DFT results

Formula; Functional; Remark; Δ_rG(300 °C, 1 bar) [kJ mol⁻¹]; Δ_rG(400 °C, 1 bar) [kJ mol⁻¹]
gas-phase silylation Ni(CH2CHCH2)Cp + Si2H6 → Ni(SiH3)Cp + SiH3CH2CHCH2; ωB97M-V//ωB97X-D3(BJ); not checked against measurements; 26.4; 21.4